{"compound": "α-As2Se3", "system": "Bi substituting for Se, on the 4e site with 2 As neighbours at a mean 2.45 Å", "method": "DD-RSH-CAM", "shortest Bi–As separation, defect charge -1 [Å]": 2.75, "Bi displacement from the ideal lattice site, charge state -1 [Å]": 0.49}